DFT results

cubic BAs, substitutional zinc on the boron site, in its lowest form at each charge
functional: HSE06
remark: a charge isn't stable at this strain; not checked against measurements
formation energy relative to the unstrained crystal at +2% biaxial strain in the (001) plane, most stable orientation, defect charge 0: -505 meV